Computed values

formula, symmetry, case, functional, remark, result
orthorhombic YRuIr, Imma, +1.5% equibiaxial strain in (001), LDA, -, DOS within ~0.2 eV of EF 1.001 states/eV per atom
WMoRhCu, Pmmm, on the lattice of WMoRhPt, PBEsol, -, "DOS within ~0.2 eV of EF 0.997 states/eV per atom; mean magnitude of the group velocity on the Fermi surface 3.441 10⁵ m/s; polarization-averaged intraband plasma energy 5.761 eV; bulk resistivity × MFP, directional mean 6.816 10⁻¹⁶ Ω m²"
hexagonal Ba2NiAuAs2, P-6m2, -, r²SCAN, -, "DOS within ~0.2 eV of EF 0.560 states/eV per atom; polarization-averaged intraband plasma energy 2.985 eV; in-plane Drude plasma frequency 3.653 eV; bulk resistivity × MFP, directional mean 32.63 10⁻¹⁶ Ω m²; in-plane ρλ product 21.78 10⁻¹⁶ Ω m²"
In2AlNSb2, P3m1, -, HSE06, -, DOS within ~0.2 eV of EF 0.115 states/eV per atom
cubic Mo6CuAg, Pm-3, -, HSE06, -, DOS within ~0.2 eV of EF 0.545 states/eV per atom
cubic Ba2IrPtO6, Fm-3m, -, PBEsol, not the ground state, DOS within ~0.2 eV of EF 0.735 states/eV per atom; spin polarization near the Fermi level -46.53 %; shear modulus (VRH average) 39.32 GPa; VRH Young's modulus 108.5 GPa; elastic constant C11 177.6 GPa; elastic constant C12 137.3 GPa
Hf2MoAg, P4/mmm, -, LDA, -, DOS within ~0.2 eV of EF 0.774 states/eV per atom; mean magnitude of the group velocity on the Fermi surface 4.191 10⁵ m/s
Ti2In2N, R-3m, -, AM05, -, DOS within ~0.2 eV of EF 0.532 states/eV per atom
monoclinic Sr2Ag3In, Cm, pressurized to 3 GPa, LDA, -, DOS within ~0.2 eV of EF 0.581 states/eV per atom
laitakarite (Bi4Se2S), -, pressurized to 1.5 GPa, rVV10, -, DOS within ~0.2 eV of EF 0.121 states/eV per atom
HfTiNi6, P-6m2, -, r2SCAN+rVV10, "doubtful: the average over energy may be far from the value at the Fermi level itself, and can even change the other way", DOS within ~0.2 eV of EF 0.277 states/eV per atom
orthorhombic Nb3WC2N2, Pmm2, -, PBEsol, -, DOS within ~0.2 eV of EF 0.464 states/eV per atom
orthorhombic Ta2WSi6, C222, -, PBEsol+SOC, -, DOS within ~0.2 eV of EF 0.281 states/eV per atom
tetragonal ZrGaAl, P4/nmm, -, PBEsol, -, DOS within ~0.2 eV of EF 0.415 states/eV per atom; shear modulus (VRH average) 61.58 GPa; VRH Young's modulus 156.6 GPa; elastic constant C11 191.2 GPa; elastic constant C12 107.9 GPa; elastic constant C13 49.89 GPa
tetragonal PtPdNi2Si2, P4mm, -, PBEsol, -, DOS within ~0.2 eV of EF 0.156 states/eV per atom; shear modulus (VRH average) 75.11 GPa; VRH Young's modulus 202.5 GPa; elastic constant C11 278.3 GPa; elastic constant C12 198.1 GPa; elastic constant C13 167.8 GPa
trigonal Cu2AuIn2, P3m1, keeping the Ni2AuIn2 lattice, SG4, -, DOS within ~0.2 eV of EF 0.245 states/eV per atom
cubic Ba3InO, Pm-3m, +1% equibiaxial strain in (001), r²SCAN, -, "DOS within ~0.2 eV of EF 0.947 states/eV per atom; polarization-averaged intraband plasma energy 3.129 eV; in-plane Drude plasma frequency 3.128 eV; c-axis unscreened plasma energy 3.131 eV; bulk resistivity × MFP, directional mean 16.87 10⁻¹⁶ Ω m²; in-plane ρλ product 17.01 10⁻¹⁶ Ω m²"
tetragonal La2InSn, P4/mmm, -, SCAN+rVV10, -, DOS within ~0.2 eV of EF 0.773 states/eV per atom; mean magnitude of the group velocity on the Fermi surface 3.278 10⁵ m/s
monoclinic Zr2Mo, C2/m, -, HSE06, -, DOS within ~0.2 eV of EF 1.126 states/eV per atom; mean magnitude of the group velocity on the Fermi surface 3.628 10⁵ m/s
NiAgTe, F-43m, -, PBEsol, -, DOS within ~0.2 eV of EF 0.544 states/eV per atom; mean magnitude of the group velocity on the Fermi surface 5.689 10⁵ m/s; shear modulus (VRH average) 21.14 GPa; VRH Young's modulus 59.48 GPa; elastic constant C11 140.8 GPa; elastic constant C12 89.23 GPa
SrPd2In, P63/mmc, +1% uniaxial strain along [11-20], LDA, -, DOS within ~0.2 eV of EF 0.448 states/eV per atom; energy relative to the unstrained structure 0.487 meV/atom; applied uniaxial stress (σ > 0 for tension) 0.850 GPa
tetragonal InZnGaAl2, I4mm, -, SCAN, -, DOS within ~0.2 eV of EF 0.333 states/eV per atom
tetragonal Ti2WNi, P4/mmm, -, r2SCAN+rVV10, -, DOS within ~0.2 eV of EF 0.848 states/eV per atom; mean magnitude of the group velocity on the Fermi surface 3.558 10⁵ m/s
trigonal In2GaAs2Sb, P-3m1, "+2.25% shear, axes [0001] and [1-100]", HSE06, -, DOS within ~0.2 eV of EF 0.435 states/eV per atom